Relaxed structures from a DFT study of Ba on Sn's site in Zn2SnO4 (P4122)

They can include metastable forms and reference structures, such as a clean host or a free molecule. Learned potentials proposed many of the starting structures, and made any amorphous part.

A periodic cell (BaO64Sn15Zn32), relaxed in HSE06 with forces of up to 0.12 eV/Å left:
112
Lattice="6.133 6.133 -8.6148 6.133 -6.133 -8.6148 -6.133 6.133 -8.6148" pbc="T T T"
Zn 4.754 6.17 -23.698
O 5.999 4.565 -23.589
O 4.521 3.228 -21.629
O 4.543 6.083 -21.588
O 7.715 3.227 -21.475
Zn 6.098 4.767 -21.504
O 2.956 4.553 -19.471
O 6.199 1.603 -19.37
Sn 7.577 3.087 -19.418
O 6.208 4.577 -19.432
O 9.048 1.605 -19.3
O 2.944 7.75 -19.279
Zn 4.589 4.519 -18.269
O 7.718 0.107 -17.287
O 1.512 2.894 -17.324
O 7.749 2.972 -17.349
O 1.563 6.199 -17.285
O 1.591 9.046 -17.317
O 10.683 0.107 -17.18
Ba 3.063 0.672 -17.226
Sn 9.201 1.471 -17.233
Zn 6.186 1.58 -17.214
O 4.571 6.199 -17.183
Sn 3.068 7.535 -17.233
O 4.621 2.893 -17.144
Zn 1.546 4.519 -16.199
Zn 1.434 10.499 -16.03
O 9.352 1.604 -15.167
O 3.191 7.748 -15.188
O -0.065 1.604 -15.097
O 6.149 1.662 -15.095
Sn -1.442 3.086 -15.05
Sn 4.637 3.062 -15.123
O 6.032 4.564 -15.071
Zn -1.384 6.14 -15.09
Zn 4.767 6.151 -15.081
O -0.089 7.74 -15.133
Sn -1.494 9.206 -15.062
O 6.056 -1.551 -15
O 9.31 -1.565 -14.981
O 3.159 -1.548 -15.034
O -0.074 4.576 -15.037
O 3.178 4.554 -14.995
O 3.362 1.503 -14.892
Zn 4.959 0.124 -14.824
Zn 1.601 1.577 -13.996
Zn 7.745 1.589 -13.959
Zn 1.543 7.692 -14.006
O 4.504 -2.903 -13.056
O -1.581 3.227 -12.992
O 4.582 3.252 -13.013
Zn 6.126 4.671 -13.004
Zn 0.036 4.767 -12.964
O -1.553 6.072 -12.989
O 4.571 6.086 -13
Sn 3.05 -1.405 -12.942
Sn 9.179 -1.414 -12.919
O 1.554 -0.062 -12.864
O 4.603 -0.11 -12.853
O 7.695 -0.046 -12.853
Sn -3.049 4.728 -12.912
Sn 3.087 4.718 -12.932
O 1.591 6.083 -12.88
O 7.685 -2.882 -12.84
Zn 6.141 -1.464 -12.849
O 1.612 3.228 -12.841
O 7.763 3.23 -12.797
Zn 4.603 1.605 -11.852
Zn -1.6 7.711 -11.857
Zn 4.522 7.721 -11.894
Zn -1.542 1.559 -11.846
O -3.36 7.636 -10.958
O 2.93 -1.575 -10.879
O 0.136 4.566 -10.879
O 2.958 4.569 -10.871
O 6.211 4.582 -10.854
O 6.119 -4.471 -10.759
O 6.234 -1.569 -10.782
Zn 1.386 0.007 -10.763
Zn 7.5 0.018 -10.772
Sn 1.497 3.074 -10.793
Sn 7.596 3.108 -10.751
O -3.157 4.587 -10.819
Zn 1.381 6.17 -10.77
Sn 7.63 -3.069 -10.73
O 0.091 1.607 -10.72
O 2.955 1.596 -10.68
O 6.221 1.619 -10.708
Zn -1.432 4.366 -9.823
Zn 4.581 -1.531 -9.711
Zn 4.59 4.615 -9.692
O 1.582 0.094 -8.669
O 1.592 2.96 -8.725
O -5.021 6.053 -8.697
Zn 6.081 -4.553 -8.639
O 4.553 0.094 -8.57
Zn 0.009 1.385 -8.619
Zn 6.125 1.386 -8.619
Sn 3.067 1.466 -8.619
O 4.519 -3.16 -8.505
O -1.589 2.913 -8.537
O 4.543 2.96 -8.514
O -1.11 6.053 -8.541
Zn 1.553 -1.531 -7.528
Zn 1.545 4.615 -7.547
O 3.179 1.595 -6.558
O -0.087 1.619 -6.53
Sn -1.462 3.107 -6.487
O 3.204 -1.576 -6.36
Zn 1.531 1.605 -5.386
O 1.532 -0.109 -4.385
Zn 1.177 0.123 -2.413

A periodic cell (BaO64Sn15Zn32), relaxed in HSE06:
112
Lattice="6.133 6.133 -8.6148 6.133 -6.133 -8.6148 -6.133 6.133 -8.6148" pbc="T T T"
Zn 4.774 6.158 -23.706
O 6.013 4.551 -23.581
O 4.522 3.226 -21.633
O 4.549 6.085 -21.597
O 7.715 3.212 -21.46
Zn 6.102 4.763 -21.508
O 2.95 4.563 -19.478
Sn 7.565 3.074 -19.404
O 6.208 4.573 -19.44
O 6.175 1.594 -19.342
O 9.04 1.593 -19.296
O 2.945 7.749 -19.285
Zn 4.595 4.542 -18.276
O 1.437 2.954 -17.354
O 7.707 0.101 -17.283
O 7.752 2.969 -17.337
O 1.562 6.198 -17.293
O 1.588 9.026 -17.317
O 10.693 0.101 -17.185
Ba 3.067 0.989 -17.237
Sn 9.2 1.462 -17.234
Zn 6.197 1.552 -17.195
O 4.572 6.198 -17.175
Sn 3.067 7.53 -17.234
O 4.696 2.954 -17.112
Zn 1.539 4.543 -16.191
Zn 1.473 10.484 -16.017
O 9.36 1.593 -15.172
O 3.189 7.749 -15.183
O -0.04 1.594 -15.126
O 6.137 1.638 -15.097
Sn -1.431 3.075 -15.064
Sn 4.672 3.093 -15.088
Zn -1.383 6.138 -15.092
Zn 4.77 6.158 -15.071
O -0.086 7.732 -15.132
Sn -1.486 9.203 -15.065
O 9.319 -1.565 -14.986
O 3.171 -1.54 -15.015
O 6.05 -1.539 -15.005
O -0.073 4.573 -15.027
O 3.185 4.563 -14.991
O 6.058 4.582 -15.038
Zn 4.909 0.123 -14.81
O 3.367 1.548 -14.85
Zn 1.602 1.577 -13.97
Zn 7.75 1.585 -13.969
Zn 1.544 7.688 -14.003
O 4.508 -2.91 -13.049
O -1.58 3.212 -13.007
O 4.596 3.267 -12.99
Zn 6.132 4.689 -12.979
Zn 0.032 4.763 -12.96
O -1.555 6.066 -12.996
O 4.567 6.093 -12.993
O 7.671 -2.866 -12.862
Sn 3.049 -1.419 -12.925
Zn 6.136 -1.444 -12.873
Sn 9.185 -1.412 -12.926
O 1.556 -0.067 -12.857
O 7.701 -0.04 -12.86
Sn -3.047 4.714 -12.928
Sn 3.084 4.722 -12.929
O 1.586 6.084 -12.871
O 4.588 -0.105 -12.844
O 1.613 3.227 -12.833
O 7.759 3.223 -12.805
Zn -1.601 7.709 -11.881
Zn 4.517 7.718 -11.884
Zn -1.543 1.555 -11.849
Zn 4.598 1.609 -11.845
O -3.365 7.68 -11.001
O 2.922 -1.585 -10.868
O 0.121 4.551 -10.887
O 2.948 4.568 -10.868
O 6.13 -4.495 -10.755
Sn 7.595 -3.042 -10.763
O 6.209 -1.552 -10.815
Zn 1.384 0.004 -10.76
Zn 7.497 0.025 -10.782
Sn 1.487 3.069 -10.786
Sn 7.598 3.11 -10.751
O -3.17 4.592 -10.838
O 6.217 4.594 -10.848
Zn 1.361 6.158 -10.762
O 0.087 1.599 -10.721
O 2.95 1.594 -10.678
O 6.223 1.623 -10.712
Zn -1.472 4.351 -9.837
Zn 4.579 -1.529 -9.71
Zn 4.585 4.607 -9.7
Zn 6.068 -4.58 -8.658
O 1.58 0.093 -8.669
O 1.589 2.959 -8.72
O -5.06 5.878 -8.7
O 4.554 0.093 -8.569
Zn 0.006 1.388 -8.618
Zn 6.128 1.388 -8.62
Sn 3.067 1.465 -8.62
O 4.515 -3.164 -8.516
O -1.587 2.893 -8.536
O 4.546 2.959 -8.517
O -1.073 5.877 -8.537
Zn 1.556 -1.529 -7.528
Zn 1.549 4.608 -7.538
O 3.185 1.595 -6.561
O -0.088 1.623 -6.526
Sn -1.464 3.11 -6.488
O 3.213 -1.585 -6.37
Zn 1.537 1.609 -5.394
O 1.546 -0.104 -4.394
Zn 1.226 0.124 -2.429

A periodic cell (BaO64Sn15Zn32, charge -2), relaxed in HSE06 with forces of up to 0.15 eV/Å left:
112
Lattice="6.133 6.133 -8.6148 6.133 -6.133 -8.6148 -6.133 6.133 -8.6148" pbc="T T T"
Zn 4.751 6.15 -23.707
O 6.014 4.552 -23.587
O 4.529 3.224 -21.636
O 4.543 6.082 -21.589
O 7.694 3.213 -21.455
Zn 6.107 4.765 -21.527
O 2.937 4.555 -19.471
O 6.203 4.584 -19.45
O 6.178 1.585 -19.365
Sn 7.548 3.078 -19.393
O 9.032 1.609 -19.303
O 2.949 7.721 -19.287
Zn 4.593 4.545 -18.275
O 1.341 3.02 -17.371
O 7.76 0.102 -17.302
O 7.744 2.972 -17.336
O 1.563 6.201 -17.287
O 1.574 9.005 -17.327
O 10.636 0.102 -17.163
Ba 3.067 1.062 -17.226
Zn 6.137 1.403 -17.212
Sn 9.198 1.489 -17.232
O 4.57 6.201 -17.179
Sn 3.066 7.54 -17.233
O 4.79 3.02 -17.096
Zn 1.54 4.545 -16.19
Zn 1.437 10.63 -16.161
O 9.366 1.608 -15.162
O 3.183 7.721 -15.179
O -0.046 1.584 -15.101
O 6.151 1.612 -15.073
Sn -1.416 3.077 -15.072
Sn 4.707 3.062 -15.086
Zn -1.395 6.137 -15.082
Zn 4.754 6.134 -15.079
O -0.096 7.723 -15.129
Sn -1.484 9.209 -15.07
O 9.307 -1.569 -14.983
Zn 4.894 0.033 -15.003
O -0.07 4.584 -15.015
O 3.196 4.554 -14.993
O 6.076 4.587 -15.002
O 6.099 -1.637 -14.925
O 3.364 1.568 -14.819
Zn 1.611 1.576 -13.981
Zn 7.75 1.572 -13.971
Zn 1.54 7.698 -14.006
O 4.479 -2.937 -13.04
Sn 3.045 -1.424 -12.951
O -1.563 3.212 -13.01
O 4.591 3.263 -12.995
Zn 6.131 4.723 -12.959
O -1.557 6.066 -12.991
O 4.545 6.09 -12.998
O 7.673 -2.872 -12.858
Zn 6.134 -1.412 -12.891
Sn 9.183 -1.428 -12.917
O 1.555 -0.067 -12.86
O 4.58 -0.106 -12.922
O 7.718 -0.044 -12.852
Sn -3.047 4.708 -12.899
Sn 3.079 4.705 -12.93
Zn 0.024 4.765 -12.938
O 1.588 6.083 -12.876
O 1.601 3.224 -12.83
O 7.785 3.196 -12.812
Zn 4.602 1.584 -11.891
Zn -1.613 7.709 -11.869
Zn 4.516 7.705 -11.879
Zn -1.542 1.565 -11.845
O -3.365 7.7 -11.027
O 2.917 -1.577 -10.878
O 6.165 4.496 -10.927
O 0.118 4.552 -10.877
O 2.958 4.566 -10.865
O 6.116 -4.521 -10.778
Sn 7.559 -3.068 -10.767
O 6.188 -1.547 -10.849
Zn 1.395 0.004 -10.769
Zn 7.51 0 -10.771
Sn 1.484 3.078 -10.781
Sn 7.596 3.084 -10.762
O -3.15 4.545 -10.832
Zn 1.381 6.15 -10.758
O 0.095 1.591 -10.722
O 2.951 1.593 -10.681
O 6.218 1.583 -10.73
Zn 4.584 -1.547 -9.715
Zn -1.44 4.499 -9.689
Zn 4.642 4.638 -9.682
O -5.067 5.87 -8.824
O 1.58 0.088 -8.665
O 1.586 2.953 -8.717
Zn 6.124 -4.73 -8.641
O 4.552 0.087 -8.571
Zn 0.003 1.388 -8.61
Zn 6.129 1.388 -8.626
Sn 3.066 1.464 -8.619
O 4.521 -3.162 -8.515
O -1.575 2.873 -8.525
O 4.547 2.952 -8.519
O -1.07 5.871 -8.411
Zn 1.491 4.638 -7.552
Zn 1.548 -1.547 -7.52
O 3.181 1.592 -6.556
O -0.087 1.584 -6.508
Sn -1.464 3.084 -6.476
O 3.214 -1.577 -6.358
O -2.985 4.544 -6.403
Zn 1.529 1.583 -5.346
O 1.553 -0.106 -4.314
Zn 1.241 0.032 -2.233

A periodic cell (BaO64Sn15Zn32, charge -1, net moment 1 μB), relaxed in HSE06 with forces of up to 0.13 eV/Å left:
112
Lattice="6.133 6.133 -8.6148 6.133 -6.133 -8.6148 -6.133 6.133 -8.6148" pbc="T T T"
Zn 4.751 6.154 -23.705
O 6.01 4.552 -23.589
O 4.527 3.223 -21.632
O 4.543 6.082 -21.592
O 7.704 3.216 -21.467
Zn 6.104 4.765 -21.517
O 2.942 4.555 -19.472
O 6.187 1.589 -19.363
Sn 7.561 3.079 -19.407
O 6.203 4.576 -19.443
O 9.04 1.605 -19.303
O 2.944 7.734 -19.284
Zn 4.59 4.525 -18.271
O 7.752 0.095 -17.294
O 1.42 2.959 -17.347
O 7.74 2.966 -17.341
O 1.562 6.198 -17.286
O 1.578 9.023 -17.319
O 10.66 0.099 -17.176
Ba 3.058 0.88 -17.224
Zn 6.167 1.477 -17.213
Sn 9.199 1.476 -17.233
O 4.569 6.195 -17.182
Sn 3.067 7.535 -17.234
O 4.701 2.948 -17.121
Zn 1.541 4.531 -16.193
Zn 1.438 10.564 -16.097
O 9.361 1.603 -15.164
O 3.187 7.732 -15.183
O -0.054 1.589 -15.108
O 6.15 1.632 -15.084
Sn -1.429 3.079 -15.059
Sn 4.675 3.061 -15.103
Zn -1.393 6.135 -15.085
Zn 4.761 6.139 -15.08
O -0.094 7.726 -15.131
Sn -1.488 9.203 -15.065
O 3.157 -1.563 -15.03
O 6.084 -1.604 -14.957
O 9.312 -1.568 -14.982
O -0.073 4.577 -15.022
O 3.19 4.554 -14.994
O 6.056 4.573 -15.033
Zn 4.928 0.07 -14.927
O 3.361 1.54 -14.852
Zn 1.606 1.577 -13.987
Zn 7.747 1.577 -13.966
Zn 1.541 7.692 -14.007
O 4.49 -2.923 -13.049
O -1.574 3.216 -13
O 4.59 3.259 -13
Zn 6.128 4.696 -12.976
O -1.557 6.068 -12.988
O 4.557 6.085 -12.998
Sn 3.046 -1.416 -12.949
Zn 6.136 -1.437 -12.876
Sn 9.184 -1.424 -12.919
O 1.554 -0.066 -12.864
O 4.59 -0.108 -12.898
O 7.708 -0.047 -12.853
Sn -3.047 4.715 -12.901
Sn 3.079 4.708 -12.934
Zn 0.027 4.767 -12.947
O 1.589 6.082 -12.876
O 7.676 -2.877 -12.85
O 1.603 3.223 -12.835
O 7.772 3.212 -12.803
Zn 4.6 1.591 -11.874
Zn -1.608 7.709 -11.862
Zn 4.518 7.71 -11.886
Zn -1.543 1.56 -11.844
O -3.363 7.673 -10.993
O 2.922 -1.577 -10.88
O 6.186 4.54 -10.884
O 0.119 4.551 -10.879
O 2.952 4.564 -10.87
O 6.118 -4.502 -10.766
O 6.207 -1.558 -10.821
Zn 1.39 0.001 -10.767
Zn 7.502 0.008 -10.773
Sn 1.484 3.071 -10.787
Sn 7.596 3.094 -10.755
O -3.163 4.577 -10.819
Zn 1.38 6.152 -10.76
Sn 7.591 -3.067 -10.748
O 0.091 1.591 -10.722
O 2.95 1.591 -10.681
O 6.218 1.6 -10.72
Zn 4.58 -1.539 -9.716
Zn -1.435 4.454 -9.736
Zn 4.597 4.618 -9.693
O -5.089 5.912 -8.773
O 1.58 0.086 -8.667
O 1.587 2.953 -8.721
Zn 6.087 -4.633 -8.645
O 4.551 0.088 -8.57
Zn 0.004 1.381 -8.616
Zn 6.127 1.382 -8.622
Sn 3.065 1.462 -8.62
O 4.519 -3.161 -8.511
O -1.581 2.888 -8.533
O 4.543 2.954 -8.517
O -1.056 5.917 -8.457
Zn 1.55 -1.543 -7.523
Zn 1.525 4.621 -7.546
O 3.181 1.591 -6.558
O -0.088 1.596 -6.519
Sn -1.463 3.093 -6.484
O 3.209 -1.578 -6.356
Zn 1.53 1.593 -5.368
O 1.542 -0.108 -4.349
Zn 1.213 0.078 -2.33

A periodic cell (BaO64Sn15Zn32, charge +2), relaxed in HSE06 with forces of up to 0.23 eV/Å left:
112
Lattice="6.133 6.133 -8.6148 6.133 -6.133 -8.6148 -6.133 6.133 -8.6148" pbc="T T T"
Zn 4.723 6.145 -23.681
O 4.473 3.21 -21.648
O 4.504 6.048 -21.596
O 7.712 3.166 -21.469
Zn 6.068 4.769 -21.497
Zn 4.589 7.65 -20.502
O 2.939 4.567 -19.534
Sn 7.539 3.044 -19.408
O 6.182 4.536 -19.449
O 6.153 1.545 -19.311
O 9.053 1.597 -19.301
O 2.929 7.738 -19.312
Zn 4.563 4.434 -18.281
O 1.696 3.323 -17.411
O 7.716 0.133 -17.317
Ba 3.196 0.435 -17.306
O 7.745 2.967 -17.345
O 1.51 6.22 -17.314
Sn 3.062 7.456 -17.272
O 1.63 9.026 -17.322
O 10.69 0.086 -17.188
Sn 9.189 1.485 -17.23
O 4.65 2.797 -17.164
O 4.548 6.117 -17.189
Zn 6.238 1.557 -17.123
O 1.448 2.053 -16.823
Zn 1.525 4.735 -16.042
Zn 1.453 9.981 -15.692
O 9.314 1.595 -15.177
Sn 4.589 3.084 -15.177
O 3.135 7.718 -15.197
O 6.135 1.682 -15.077
O 6.022 4.553 -15.099
Zn -1.399 6.126 -15.09
Zn 4.765 6.126 -15.083
O -0.058 7.754 -15.143
Sn -1.514 9.176 -15.066
Sn -1.436 3.047 -15.023
O -0.093 4.57 -14.99
O 3.188 4.6 -14.964
O -0.137 10.666 -14.987
O -0.17 1.523 -14.912
O 3.334 1.512 -14.913
Zn 4.849 0.287 -14.671
Zn 1.575 1.561 -14.028
Zn 7.734 1.604 -13.956
Zn 1.521 7.609 -13.95
O 4.574 -2.879 -13.086
Zn 6.152 4.636 -13.068
Sn 9.142 -1.416 -12.964
O -1.597 3.223 -12.962
O 4.615 3.25 -13.026
O -1.55 6.075 -12.989
O 4.604 6.076 -12.979
O 7.614 -2.862 -12.917
Sn 3.023 -1.449 -12.898
O 1.546 -0.098 -12.859
O 7.623 -0.075 -12.91
Sn -3.035 4.721 -12.928
Zn 0.031 4.741 -12.936
Sn 3.12 4.698 -12.901
O 4.58 -0.136 -12.819
O 1.639 3.216 -12.845
O 7.737 3.259 -12.789
O 1.6 6.042 -12.834
Zn 6.081 -1.443 -12.745
Zn -1.608 7.707 -11.87
Zn 4.491 7.719 -11.915
Zn 4.593 1.632 -11.838
O 2.923 -1.629 -10.862
O 0.148 4.529 -10.859
O -3.393 7.628 -10.941
O 6.121 -4.438 -10.773
Sn 7.644 -3.049 -10.813
O 6.225 -1.568 -10.771
Zn 1.359 -0.03 -10.77
Zn 7.489 0.039 -10.803
Sn 1.515 3.024 -10.822
O 2.981 4.531 -10.85
O -3.115 4.564 -10.822
Zn 1.376 6.146 -10.759
O 2.958 1.542 -10.698
O 0.068 1.593 -10.726
O 6.218 1.655 -10.725
Sn 7.607 3.13 -10.741
O 6.328 4.699 -10.697
Zn -1.424 4.018 -9.98
Zn 4.57 -1.548 -9.689
Zn 4.614 4.574 -9.695
Zn 5.895 -4.668 -8.785
O 1.611 2.91 -8.76
O 1.574 0.065 -8.684
Zn 6.096 1.395 -8.654
O 4.56 0.07 -8.563
Zn -0.008 1.311 -8.636
Sn 3.069 1.423 -8.64
O 4.544 -3.184 -8.496
O -1.609 2.783 -8.548
O 4.546 2.93 -8.521
O -0.899 5.415 -7.846
Zn 1.716 4.588 -7.734
Zn 1.558 -1.547 -7.529
O -0.152 4.615 -6.873
O 3.179 1.568 -6.579
O -0.108 1.619 -6.546
Sn -1.525 3.041 -6.508
O 3.215 -1.606 -6.366
O -3.006 4.492 -6.358
O 3.176 4.561 -6.409
Zn 1.53 1.601 -5.457
O 1.544 -0.114 -4.462
Zn 1.172 0.201 -2.583

A periodic cell (BaO64Sn15Zn32, charge +4), relaxed in DD-RSH-CAM with forces of up to 0.15 eV/Å left:
112
Lattice="6.133 6.133 -8.6148 6.133 -6.133 -8.6148 -6.133 6.133 -8.6148" pbc="T T T"
Zn 4.672 6.128 -23.722
O 4.489 6.062 -21.651
O 4.431 3.198 -21.645
O 7.735 3.181 -21.476
Zn 6.057 4.775 -21.523
Zn 4.594 7.648 -20.489
O 2.95 4.534 -19.518
O 6.227 4.565 -19.498
O 6.191 1.571 -19.361
Sn 1.598 3.029 -19.447
Sn 7.555 3.069 -19.413
O 9.055 1.616 -19.297
O 2.926 7.704 -19.318
Zn 4.639 4.534 -18.299
O 7.711 2.973 -17.368
O 7.647 0.148 -17.341
Zn 6.097 1.54 -17.259
O 1.535 6.271 -17.289
Sn 3.083 7.509 -17.286
O 1.673 9.073 -17.336
O 10.589 0.077 -17.193
Sn 9.1 1.486 -17.224
O 4.665 2.936 -17.182
O 4.559 6.177 -17.167
O 1.927 3.295 -17.145
O 1.784 2.365 -16.365
Zn 1.553 5.004 -15.862
Zn 1.36 9.599 -15.484
O -0.098 1.558 -15.282
O 3.233 1.559 -15.17
O 9.321 1.597 -15.185
Sn 4.652 3.128 -15.223
O 3.101 7.766 -15.2
O 6.085 1.663 -15.135
Sn -1.468 3.072 -15.077
O 6.048 4.584 -15.085
Zn -1.436 6.141 -15.08
Zn 4.797 6.154 -15.072
O 0.025 7.869 -15.135
O -0.109 4.582 -15.006
O -0.165 10.67 -14.99
O 3.234 4.626 -14.94
Zn 4.839 0.271 -14.769
Zn 1.547 1.559 -13.972
Zn 7.695 1.576 -13.975
Zn 1.54 7.57 -13.84
O 4.602 -2.859 -13.087
O 4.608 3.207 -13.095
Zn 6.183 4.619 -13.08
Sn 9.138 -1.422 -12.966
O -1.563 3.182 -13.04
O -1.551 6.053 -12.99
O 7.64 -2.913 -12.864
Sn 3.03 -1.442 -12.922
O 1.558 -0.091 -12.904
O 4.57 -0.123 -12.909
O 7.601 -0.123 -12.897
O 1.665 3.185 -12.864
Sn -3.014 4.687 -12.929
Zn 0.03 4.705 -12.937
Sn 3.16 4.67 -12.892
O 4.635 6.062 -12.944
O 7.752 3.244 -12.793
O 1.626 5.976 -12.844
Zn 6.066 -1.453 -12.638
Zn 4.509 7.713 -11.882
Zn 4.614 1.617 -11.842
Zn -1.629 7.669 -11.814
O 2.941 -1.61 -10.9
O 0.194 4.511 -10.896
O 3.01 4.488 -10.872
Zn 1.391 -0.011 -10.779
Zn 7.539 0.016 -10.766
O 0.099 1.591 -10.751
Sn 1.532 3.013 -10.834
Sn 7.63 3.099 -10.757
O -3.076 4.511 -10.845
Zn 1.384 6.141 -10.78
O 6.314 -1.653 -10.661
O 2.972 1.545 -10.7
O 6.244 1.634 -10.731
O 6.371 4.68 -10.676
O -3.38 7.548 -10.732
O 6.211 -4.468 -10.599
Zn -1.347 4.145 -9.898
Zn 4.562 -1.522 -9.673
Zn 4.623 4.56 -9.691
O 1.621 2.916 -8.776
Zn 5.763 -4.645 -8.742
O 1.587 0.095 -8.69
Zn 6.093 1.425 -8.676
Zn 0.007 1.356 -8.65
Sn 3.077 1.436 -8.649
O 4.475 -3.165 -8.511
O 4.573 0.098 -8.55
O -1.597 2.798 -8.549
O 4.545 2.922 -8.505
Ba -3.537 5.982 -8.494
O -1.082 5.464 -8.118
Zn 1.662 4.609 -7.764
Zn 1.559 -1.529 -7.556
O -0.354 4.749 -7.084
O 3.21 1.559 -6.59
O -0.112 1.674 -6.535
Sn -1.544 3.054 -6.518
O 3.215 -1.603 -6.363
Sn 4.588 3.062 -6.445
O -3.06 4.446 -6.355
O 3.115 4.536 -6.401
Zn 1.546 1.578 -5.479
O 1.583 -0.125 -4.451
Zn 1.19 0.176 -2.612

A periodic cell (BaO64Sn15Zn32, charge +4), relaxed in DD-RSH-CAM with forces of up to 0.45 eV/Å left:
112
Lattice="6.133 6.133 -8.6148 6.133 -6.133 -8.6148 -6.133 6.133 -8.6148" pbc="T T T"
Zn 4.675 6.135 -23.71
O 5.966 4.543 -23.595
O 4.427 3.203 -21.64
O 4.479 6.061 -21.636
O 7.733 3.178 -21.479
Zn 6.032 4.759 -21.501
Zn 4.584 7.647 -20.481
O 2.932 4.54 -19.529
O 6.208 4.549 -19.472
Sn 7.559 3.07 -19.416
O 6.188 1.574 -19.349
O 9.054 1.62 -19.302
O 2.919 7.699 -19.315
Zn 4.602 4.489 -18.285
O 7.726 2.977 -17.369
O 7.68 0.156 -17.34
Zn 6.125 1.547 -17.261
O 1.751 3.348 -17.316
O 1.526 6.259 -17.289
Sn 3.078 7.487 -17.282
O 1.681 9.069 -17.333
O 10.646 0.109 -17.193
Sn 9.139 1.496 -17.236
O 4.552 6.153 -17.163
O 4.626 2.868 -17.137
O 1.692 2.245 -16.664
Zn 1.553 4.904 -15.918
Zn 1.352 9.611 -15.488
O -0.142 1.559 -15.175
O 9.317 1.611 -15.192
Sn 4.704 3.153 -15.2
O 3.108 7.744 -15.198
O 6.123 1.688 -15.132
Sn -1.478 3.081 -15.056
O 6.074 4.609 -15.079
Zn -1.429 6.14 -15.077
Zn 4.788 6.161 -15.069
O 0.027 7.879 -15.14
Sn -1.544 9.202 -15.056
O -0.105 4.58 -14.993
O 3.259 1.497 -14.926
O 3.235 4.587 -14.948
Zn 5.043 0.204 -14.745
Zn 7.74 1.6 -13.963
Zn 1.386 1.558 -13.914
Zn 1.541 7.56 -13.852
O 4.593 -2.849 -13.104
O 4.625 3.207 -13.097
Zn 6.192 4.645 -13.06
Sn 9.125 -1.417 -12.971
O -1.572 3.196 -13.016
O -1.547 6.064 -12.984
O 4.632 6.06 -12.954
O 7.627 -2.899 -12.88
Sn 3.015 -1.433 -12.937
O 1.528 -0.102 -12.883
O 4.552 -0.102 -12.936
O 7.584 -0.114 -12.926
O 1.66 3.188 -12.851
Sn -3.011 4.705 -12.911
Zn 0.033 4.718 -12.931
Sn 3.158 4.664 -12.895
O 7.754 3.257 -12.786
O 1.634 5.977 -12.834
Zn 6.053 -1.46 -12.653
Zn 4.513 7.716 -11.874
Zn 4.613 1.621 -11.831
Zn -1.641 7.679 -11.807
O 2.936 -1.603 -10.912
O 0.209 4.516 -10.89
O 3.028 4.483 -10.876
Sn 7.686 -3.085 -10.838
Zn 1.38 -0.02 -10.768
Zn 7.523 0.02 -10.776
Sn 1.542 3.016 -10.824
Sn 7.634 3.103 -10.75
O -3.065 4.51 -10.827
Zn 1.394 6.147 -10.777
O -3.4 7.568 -10.761
O 6.274 -1.611 -10.71
O 2.975 1.544 -10.697
O 0.096 1.597 -10.747
O 6.241 1.646 -10.727
O 6.385 4.692 -10.674
O 6.166 -4.444 -10.635
Zn -1.329 4.109 -9.91
Zn 4.562 -1.517 -9.681
Zn 4.639 4.582 -9.682
O 1.625 2.916 -8.773
Zn 5.848 -4.601 -8.697
O 1.592 0.097 -8.691
Zn 6.094 1.419 -8.669
Zn 0.004 1.34 -8.648
Sn 3.079 1.441 -8.647
O -1.599 2.78 -8.55
O 4.5 -3.153 -8.501
O 4.571 0.098 -8.544
O 4.549 2.931 -8.502
Ba -3.477 5.961 -8.541
O -1.048 5.452 -8.13
Zn 1.697 4.61 -7.78
Zn 1.586 -1.523 -7.559
O -0.328 4.722 -7.098
O 3.214 1.564 -6.588
O -0.114 1.671 -6.538
Sn -1.553 3.04 -6.523
O -3.06 4.44 -6.372
O 3.123 4.546 -6.405
O 3.217 -1.587 -6.348
Zn 1.547 1.588 -5.48
O 1.585 -0.112 -4.447
Zn 1.166 0.212 -2.614
